Simulation summary

When ordered Cd0.5Hg0.5Te (space group R3m, rhombohedral) is calculated with rSCAN (remark: doubtful: it includes the strain energy of another functional's geometry), the energy of formation is -0.37 eV per atom. We ran PBEsol on Y6ScAlN8 (space group C2/m, monoclinic) (+1% biaxial strain parallel to (001), zero out-of-plane strain) and found that its mean distance to the nearest neighbour is 2.356 Å, its shortest distance from N to its first shell of neighbours is 2.254 Å and its longest distance from N to its first shell of neighbours is 2.429 Å. When a nanosheet of Cr2F3Cl3 (uniaxial strain of +2.4% in the sheet plane, transverse to the shortest primitive vector) is calculated with r2SCAN, the largest spin moment on one atom is 2.873 μB. We ran SevenNet-l3i5 (machine-learned potential) on YAlGa4N6 (space group Cm, monoclinic) (remark: without LO-TO splitting) and found that its top optical phonon is 666 cm⁻¹. When Mo2S3Se (space group P3m1) (-1% uniaxial strain along [0001]) is calculated with GFN1-xTB (tight binding) (remark: doubtful: it relaxed to a cell whose proportions differ from the given one's by over 8%), the mean electron mass is 0.81 electron masses. We ran HSE06@PBE on GaIn2BN4 (space group Cm, monoclinic) (under 4 GPa) and found that its computed band gap is 1.38 eV. When La4Mn3FeSi4 (space group I-42m, tetragonal) is calculated with MS2 (remark: doubtful), the computed band gap is 0.00 eV. When In7As6Sb (space group I-4m2) is calculated with PBEsol, the volume is 29.1 Å³ per atom. When AuAlAsI (space group R3m, rhombohedral) (biaxially strained by +1.6% in the (0001) plane) is calculated with PBE, the volume is 29.0 Å³ per atom. When NaMgAlO3 (space group C2/c) is calculated with PBEsol, the lowest optical phonon at the zone centre (negative if imaginary) is -145.3 cm⁻¹. We ran LAK on ZrSi3C2Ge2 (space group Pm) and found that its density of states within about 0.2 eV of the Fermi level is 0.062 states/eV per atom. We ran LDA on ordered Hf0.5Zr0.5Cl4 (space group P2, monoclinic) (remark: doubtful: it includes the strain energy of another functional's geometry) and found that its energy of formation is -2.02 eV per atom. When YScInN3 (space group I4mm, tetragonal) (biaxially strained by +3% in the (110) plane) is calculated with PBE, the energy relative to the unstrained cell is 18.35 meV/atom and the mean in-plane stress, positive in tension is 6.842 GPa. We ran GW (G0W0@PBE) on 2H-YCuO2 (under 9 GPa) and found that its computed smallest direct gap is 3.731 eV. We ran PET-OMat-S (machine-learned potential) on La2Nb2O9 (space group C2/m, monoclinic) and found that its volume is 15.2 Å³ per atom. We ran PBE on In2GaAlS6 (space group P-6m2, hexagonal) and found that its hole mass (harmonic mean over directions) is 1.006 m_e.